{"formula": "4H-SiC", "sg": "P63mc", "case": "vanadium (V, which isn't a vacancy) on Si's site next to a vacancy of Si, 4H polytype, charge -2, spin 1/2, on the hexagonal site of Si and the quasi-cubic site of Si, about C1 symmetry, nucleus: C with 4 Si at 1.87 to 1.91 Å, 2.93 Å from the atom with the most spin", "xc": "PBEsol on HSE06 geometries", "remark": "the ground state is unsure", "¹³C isotropic hyperfine parameter a_iso [MHz]": 10.2, "dipolar part of the ¹³C hyperfine interaction, (A∥ − A_iso)/2 [MHz]": 2.77, "net spin within the atom's Voronoi cell [electrons]": 0.026}
{"formula": "diamond (C)", "case": "substitutional palladium (PdC), charge 0, spin 1, about C3v symmetry, nucleus: C with 4 C at 1.54 to 1.56 Å, 2.95 Å from the atom with the most spin, mean of 3 alike", "xc": "PBEsol on HSE06 geometries", "¹³C isotropic hyperfine parameter a_iso [MHz]": 6.67, "dipolar part of the ¹³C hyperfine interaction, (A∥ − A_iso)/2 [MHz]": -0.53, "net spin within the atom's Voronoi cell [electrons]": 0.018}